{"compound": "Mg–Tl pair (neutral atoms, isolated)", "system": "lowest electronic state found, relative to the separate atoms", "method": "scalar-relativistic CCSD(T)", "remark": "not checked against measurements; lacks spin-orbit coupling, which matters here", "interatomic potential at 2.6 Å [eV]": -0.036, "interatomic potential at 2.8 Å [eV]": -0.190}
{"compound": "Pt–Bi pair (neutral atoms, isolated)", "system": "lowest electronic state found, relative to the separate atoms", "method": "scalar-relativistic r²SCAN", "remark": "not checked against measurements", "interatomic potential at 1 Å [eV]": 398.3, "interatomic potential at 1.1 Å [eV]": 255.1}
{"compound": "an isolated pair of neutral K and Rb atoms", "system": "lowest electronic state found, relative to the separate atoms", "method": "scalar-relativistic MP2", "remark": "not checked against measurements", "interatomic potential at 1.5 Å [eV]": 27.38, "interatomic potential at 1.6 Å [eV]": 19.98, "interatomic potential at 1.8 Å [eV]": 10.59, "interatomic potential at 2 Å [eV]": 5.588, "interatomic potential at 2.2 Å [eV]": 2.969, "interatomic potential at 2.4 Å [eV]": 1.596}
{"compound": "an isolated pair of neutral Na and Sb atoms", "system": "lowest electronic state found, relative to the separate atoms", "method": "scalar-relativistic Hartree-Fock", "remark": "not checked against measurements", "interatomic potential at 0.5 Å [eV]": 1087.4, "interatomic potential at 0.6 Å [eV]": 626.7, "interatomic potential at 0.7 Å [eV]": 389.3, "interatomic potential at 0.8 Å [eV]": 252.5, "interatomic potential at 0.9 Å [eV]": 159.8, "interatomic potential at 1 Å [eV]": 101.0}